Calculated properties

r²SCAN ΔSCF on r²SCAN+rVV10 geometries run on bare TiN(100), surface Ti atom (bonded to 5 N, and to F of the adsorbate; 0.1 Å above the adsorbate-free surface's top heavy atom) beside reacted hexafluoroacetylacetone (enol) (split into C5H2F5O2 (on Ti) and F (on Ti)), coverage 0.86 per nm² (remark: its lab check passed, but had no case like this; its calibration, in a metal, may not carry over; other products may be lower) finished: core-level Ti 2p3/2 binding energy (from the Fermi level, calibrated to one measured line) = 455.62 eV
r²SCAN ΔSCF on r²SCAN+rVV10 geometries run on bare C54-TiSi2(001), surface Ti atom (bonded to 8 Si, and to Cl and Ti of the adsorbate; level with the adsorbate-free surface's top heavy atom; one of 2 alike) beside reacted TiCl4 (split into Cl3Ti (on Si and Ti) and Cl (on Ti)), coverage 0.64 per nm² (remark: its lab check passed, but had no case like this; the thin slab distorts; the surface is metastable, as it has a lower form; its calibration, in a metal, may not carry over; other products may be lower) finished: core-level Ti 2p3/2 binding energy (from the Fermi level, calibrated to one measured line) = 453.99 eV
PBEsol ΔSCF on r²SCAN geometries run on m-phase HfO₂(010) film between TiN(001) contacts with 3.7 added oxygen atoms per square nanometer, Ti atom (bonded to 1 O at 1.92 Å, 4 N at 1.94 to 2.13 Å and 1 F at 2.33 Å; bonded to the added F; in the electrode's outer plane) at F on N's site (in the electrode's outer plane) in a stack (remark: atoms' shifts narrowly missed their lab check; one small model of the interface) finished: core-level Ti 2p3/2 binding energy (from the Fermi level, calibrated to one measured line) = 455.91 eV, core-level Ti 2p binding-energy shift (relative to the mean line inside the electrode without the defect) = 0.48 eV, initial-state part of the Ti 2p shift (relative to the mean line inside the electrode without the defect) = 0.41 eV, final-state (screening) part of the Ti 2p shift (relative to the mean line inside the electrode without the defect) = 0.07 eV
PBEsol ΔSCF on r²SCAN+rVV10 geometries run on adsorbate-free Ru(0001), Ti atom (in Cl2Ti; bonded to 2 Cl, and to 4 Ru of the surface) of the adsorbed product of the step TiCl3* → TiCl2* + Cl* (earlier: TiCl4 dissociates at its bond to Cl), adsorbed at a surface density of 0.99 × 10¹⁴ per cm² (remark: its lab check passed, but had no case like this; its calibration, in a metal, may not carry over; the product may have lower forms; less sure for a transition metal in a compound) finished: core-level Ti 2p3/2 binding energy (from the Fermi level, calibrated to one measured line) = 454.23 eV
r²SCAN ΔSCF on r²SCAN+rVV10 geometries run on bare, unpassivated (110) RuAl, Ti atom (in Cl3Ti; bonded to 3 Cl, and to Ru and 2 Al of the surface) of reacted TiCl4 (split into Cl3Ti (on Al and Ru) and Cl (on Al and Ru)), adsorbed at a surface density of 1.00 × 10¹⁴ per cm² (remark: its lab check passed, but had no case like this; its calibration, in a metal, may not carry over; other products may be lower; less sure for a transition metal in a compound) finished: core-level Ti 2p3/2 binding energy (from the Fermi level, calibrated to one measured line) = 454.69 eV
LAK ΔSCF on r²SCAN geometries run on monoclinic ZrO2(010) between TiN(001) electrodes, Ti atom (bonded to 5 N at 2.07 to 2.20 Å and 1 O at 2.18 Å; in the electrode's outer plane) in a stack (remark: atoms' shifts narrowly missed their lab check; one small model of the interface; the stack has a lower, rebuilt form; the stack's own moments are left out) finished: core-level Ti 2p3/2 binding energy (from the Fermi level, calibrated to one measured line) = 455.22 eV, core-level Ti 2p binding-energy shift (relative to the mean line inside the electrode) = 0.23 eV
PBEsol ΔSCF on r²SCAN+rVV10 geometries run on bare TiO₂ anatase (101) surface, surface Ti atom (bonded to 5 O, and to O of the adsorbate; 0.8 Å below the adsorbate-free surface's top heavy atom) beside reacted MoOCl4 (split into Cl3MoO (on O and Ti) and Cl (on Ti)), adsorbed at a surface density of 0.86 × 10¹⁴ per cm² (remark: its lab check passed, but had no case like this; its calibration, in a metal, may not carry over; other products may be lower; less sure for a transition metal in a compound) finished: core-level Ti 2p3/2 binding energy (from the vacuum level of the adsorbate-free surface, calibrated to one measured line) = 462.84 eV
PBEsol ΔSCF on r²SCAN geometries run on orthorhombic Hf0.5Zr0.5O2 between TiN(111) electrodes, Ti atom (bonded to 3 N at 2.05 to 2.14 Å, 1 O at 2.19 Å and 1 Hf at 3.46 Å; in the electrode's outer plane that the polarization points away from) in a stack (remark: atoms' shifts narrowly missed their lab check; one small model of the interface; the stack's own moments are left out) finished: core-level Ti 2p3/2 binding energy (from the Fermi level, calibrated to one measured line) = 455.10 eV, core-level Ti 2p binding-energy shift (relative to the mean line inside the electrode) = -0.46 eV, initial-state part of the Ti 2p shift (relative to the mean line inside the electrode) = -0.38 eV, final-state (screening) part of the Ti 2p shift (relative to the mean line inside the electrode) = -0.08 eV
PBEsol ΔSCF on r²SCAN+rVV10 geometries run on hydroxylated alpha-phase Al₂O₃ (0001) with 15.3 × 10¹⁴ bridging OH groups per cm², Ti atom (bonded to 4 Cl, and to 3 O of the surface) of intact adsorbed TiCl4, adsorbed at a surface density of 0.73 × 10¹⁴ per cm² (remark: its lab check passed, but had no case like this; its calibration, in a metal, may not carry over; less sure, as electrons probably drifted into a level that the hole pulls down; less sure for a transition metal in a compound) finished: core-level Ti 2p3/2 binding energy (from the vacuum level of the adsorbate-free surface, calibrated to one measured line) = 461.62 eV
LAK ΔSCF on r²SCAN geometries run on Ti₃AlC(001)/m-HfO₂(001)/Ti₃AlC(001) stack, Ti atom (bonded to 1 O at 2.32 Å, 3 Al at 2.73 to 3.07 Å and 4 Ti at 2.89 to 3.00 Å; 2.3 Å from the defect's centre; 0.3 Å outside the electrode's outer plane) at a C vacancy (2.0 Å into the electrode from the electrode's outer plane) in a stack (remark: atoms' shifts narrowly missed their lab check; one small model of the interface; the stack's own moments are left out) finished: core-level Ti 2p3/2 binding energy (from the Fermi level, calibrated to one measured line) = 454.34 eV, core-level Ti 2p binding-energy shift (relative to the mean line inside the electrode without the defect) = 0.23 eV
PBEsol ΔSCF on r²SCAN+rVV10 geometries run on adsorbate-free Mo(110), Ti atom (bonded to 4 N, and to Mo of the surface) of intact adsorbed Ti(NMe2)4, adsorbed at a surface density of 0.89 × 10¹⁴ per cm² (remark: its lab check passed, but had no case like this; its calibration, in a metal, may not carry over; less sure for a transition metal in a compound) finished: core-level Ti 2p3/2 binding energy (from the Fermi level, calibrated to one measured line) = 454.73 eV
LAK ΔSCF on r²SCAN geometries run on amorphous HfO2 and amorphous SiO2 between TiN(001) electrodes with 1.7 more O per nm², Ti atom (bonded to 5 N at 2.02 to 2.16 Å and 1 F at 2.23 Å; bonded to the added F; in the electrode's outer plane against the amorphous SiO2) at F on O's site (2.1 Å into the amorphous SiO2 from the electrode's outer plane) in a stack (remark: atoms' shifts narrowly missed their lab check; one small model of the interface) finished: core-level Ti 2p3/2 binding energy (from the Fermi level, calibrated to one measured line) = 455.30 eV, core-level Ti 2p binding-energy shift (relative to the mean line inside the electrode without the defect) = 0.30 eV